At the rev-vdW-DF2 with spin-orbit coupling level, monolayer PtSe2 on a polar monolayer of CuGaP2Se6 (√3×√3 on 1×1 cells, rotated by 30°, the polar layer strained to fit, as the polar layer's dipole switches from away from PtSe2 to toward it) (remark: not checked against measurements) shows a change in conduction band offset (PtSe2 CBM minus polar-layer CBM) of -0.659 eV and a change in the interlayer electrostatic potential offset (mean over PtSe2 atoms minus mean over polar-layer atoms) of 0.445 V.